DFT (r2SCAN) run on CoNi3H6 (P1, no. 1) finished: formation energy = 0.08 eV per atom
DFT (PBEsol) run on Zr3B4Se (P-6m2, no. 187) finished: net magnetic moment = 0.00 μB per atom
DFT (r2SCAN) run on CsSbTeO6 (Imma) finished: formation energy = -1.53 eV per atom
DFT (r2SCAN) run on YScH (P6_3/mmc, no. 194) finished: bulk modulus = 56 GPa
DFT (r2SCAN) run on MgO (P6_3/mmc, no. 194) finished: density = 3.59 g/cm³, energy above competing phases = 27 meV/atom, cohesive energy = 5.22 eV/atom [measured: MgO (Fm-3m): cohesive energy 1000 kJ/mol, or 5.182 eV per atom (enthalpy of atomization); MgO (periclase, Fm-3m): density 3.58 g/cm³ (298 K)]
Boltzmann equation in r²SCAN+rVV10 run on PbZrS3 (Pnma, no. 62), temperature: 300 finished: mean lattice thermal conductivity at 300 K by the Boltzmann equation in r2SCAN = 1.33 W/(m K), lattice thermal conductivity in its worst direction at 300 K by the Boltzmann equation in r2SCAN = 1.27 W/(m K), ratio of the best direction's lattice thermal conductivity to the worst's at 300 K by the Boltzmann equation in r2SCAN = 1.11, mean width of the phonons, as a share of their frequency, at 300 K by the Boltzmann equation in r2SCAN = 5.20 %, share of the lattice thermal conductivity that is tunnelling between modes at 300 K by the Boltzmann equation in r2SCAN = 28.70 %
r²SCAN+rVV10 run on PtV2Se6 (C2/m, no. 12) finished: shear modulus = 23 GPa, Young's modulus = 58 GPa
Boltzmann equation in the hybrid HSE06 run on CaCrP2O7 (P-1) finished: share of the lattice thermal conductivity that is tunnelling between modes at 600 K by the Boltzmann equation in HSE06 = 34.80 %, mean width of the phonons, as a share of their frequency, at 600 K by the Boltzmann equation in HSE06 = 5.13 %
PBEsol+DMFT at 600 K with no U on the anions, paramagnetic, at long wavelengths run on Bi3Fe5O12 (R3c, no. 161), double counting: following, bands: pbesol, kelvin: 600, wavelength: 633 finished: long-wave refractive index by DMFT = 2.37
DFT (r2SCAN) run on Al2BiAs (I-42d, no. 122) finished: formation energy = -0.28 eV per atom
DFT (r2SCAN) run on PbMo4Re2Se2S6 (P-1, no. 2) finished: shear modulus = 43 GPa, Young's modulus = 108 GPa
r²SCAN+rVV10 run on ordered Rb0.5Na0.5SnSb (P3m1, no. 156) finished: density = 4.72 g/cm³, energy above competing phases = 2 meV/atom, cohesive energy = 2.78 eV/atom